Computed values

At the r²SCAN level, an ordered alloy with Al on 1 of 8 Ti sites in TiN in Fm-3m (neutral Ti7AlN8 cell of symmetry Fm-3m, in tension along [100], other stresses relaxed) shows a ΔV/V0 at 15% tensile strain of 10.1 %, a ΔV/V0 at 17.5% tensile strain of 11.8 % and a ΔV/V0 at 20% tensile strain of 13.6 %.
According to rev-vdW-DF2, the reaction Ru(CH2CHCHCH2)(PhEt)(g) + 6 N2H4(g) → Ru(s) + 12 HCN(g) + 14 H2(g) (PhEt: ethylbenzene) (remark: this method missed its lab check, putting depositions too far uphill) has a reaction energy (electronic) of 14.07 eV, a ΔG_rxn (200 °C, each gas at 1 bar) of -2.52 eV, a ΔG_rxn (300 °C, each gas at 1 bar) of -5.18 eV and a ΔG_rxn (400 °C, each gas at 1 bar) of -7.88 eV.